Simulation summary

crystal; space group; theory; remark; result
Chevrel-phase Mo3Te4 (10-11)/tetragonal ZrO2 (001) interface; -; r2SCAN+rVV10; this method failed a lab check: work of separation; work per unit area to separate the interface into two free surfaces 0.603 J/m^2
CsCl-type PrCd (110)/tetragonal Ga2AsP (100) [zincblende (110)] interface; -; r2SCAN+rVV10; -; "shortest interfacial contact distance 2.92 angstrom; interfacial dipole energy -1.01 eV"
P63/mmc Co(0001) on F-43m BN(111)B; -; r2SCAN+rVV10; this method failed a lab check: work of separation; work per unit area to separate the interface into two free surfaces 2.98 J/m^2
LiHf3Re2; P-3m1; PBEsol; -; "shear modulus of elasticity 71 GPa; E 187 GPa"
MAX-phase Ti2AlN (0001)/cubic Xe (111) contact; -; r2SCAN+rVV10 with HSE06 band edges; this method failed a lab check: a barrier's change between two metals on one substrate; "n-type barrier height 3.38 eV; p-type barrier height 3.59 eV"
cubic Ge (110)/tetragonal ZnCN2 (110) interface; -; r2SCAN+rVV10; -; "work per unit area to separate the interface into two free surfaces 0.831 J/m^2; shortest interfacial contact distance 2.01 angstrom; interfacial dipole energy -0.399 eV"
cubic SrF2 (111)/tetragonal LaOBr (001) heterostructure; -; r2SCAN+rVV10 with HSE06 band edges; -; "valence band lineup (SrF2 measured from LaOBr) -1.82 eV; conduction band lineup (SrF2 measured from LaOBr) 2.23 eV"
Ba3Cd2Sb2F4; I4/mmm, No. 139; derived from HSE06 and from an estimate of the branch point (r2SCAN+rVV10); -; shifted BPE referenced to the top of the valence band -0.48 eV
Ta2Ni2RuSi; Cmcm; r2SCAN; -; first-step mass gain due to Al uptake 2.2 %
hexagonal Mg (0001)/α-Pa (110) interface; -; r2SCAN+rVV10; -; "work per unit area to separate the interface into two free surfaces 2.14 J/m^2; shortest interfacial contact distance 3.36 angstrom; CPD 0.210 eV"
Pt3Re electrode on a-Al2O3; -; r2SCAN; "a learned potential made the glass; this method failed a lab check: effective work function on HfO₂"; gate electrode EWF 5.26 eV
R-3m KPrO2(10-14) on R3m GeTe(11-20); -; r2SCAN+rVV10 with HSE06 band edges; 4f levels left out; "valence band lineup (KPrO2 measured from GeTe) -2.11 eV; conduction band lineup (KPrO2 measured from GeTe) 2.20 eV"